Computed values

in-plane Mo diffusion at the Ir(111)/TiN(111) coincidence interface (Ti-terminated TiN), 16:13 lattice match, 13.9° rotation, strains of 0.8% and 0.8% in TiN | GGA-PBEsol (remark: the same calculation in r2SCAN missed its lab check; an idealized interface; metastable, as the host can rebuild around the defect) | migration barrier of the pair of substitutional Mo and a vacancy on Ir sites (along [-101]) 2.97 eV | migration barrier of the pair of substitutional Mo and a vacancy on Ir sites (along [1-21]) 2.97 eV